According to r²SCAN, the point defect S(i) in ScHf2N3 (space group No. 164) has a change of the cell's net moment with one S atom added of 0.00 μB.

At the r²SCAN level, interstitial S in ZrNbC2 (space group R-3m) shows a change of the cell's net moment with one S atom added of 0.00 μB.

At the r²SCAN level, the point defect S(i) in Mn3CoSi4 (space group No. 146) shows a change of the cell's net moment with one S atom added of -2.56 μB.

At the r2SCAN+U level, interstitial S in Sr11LaFe6Mo6O36 (space group P1) shows a change of the cell's net moment with one S atom added of 0.00 μB.